Within detailed balance with unit sticking on r2SCAN+rVV10//rev-vdW-DF2, PhMe adsorbed on Mo(110) (remark: the same calculation in rev-vdW-DF2 missed its lab check on binding energies) is found to have a log10(k_des/s⁻¹) at 200 °C of -12.2, a log10(k_des/s⁻¹) at 300 °C of -6.8 and a log10(k_des/s⁻¹) at 400 °C of -3.1.